Simulation summary

Q: What does r2SCAN meta-GGA give for near-interface N_O plus H in an a-Al2O3/a-InGaZnO4 stack (within non-crystalline InGaZnO4, 2.5 Å from interface no. 1) (remark: one site in one model; the passivant doesn't stay bonded at the defect; this method missed its lab check)?
A: The O-H bond length, charge state +4 is 0.982 Å, the harmonic-approximation O-H stretch wavenumber ν̃ at q = +4 is 3438 cm^-1, the anharmonic oxygen-hydrogen stretching wavenumber, charge +4 is 3209 cm^-1, the harmonic O-D stretch wavenumber at charge state +4 is 2503 cm^-1 and the O-D local vibrational mode (LVM) frequency with anharmonic correction, charge state +4 is 2381 cm^-1.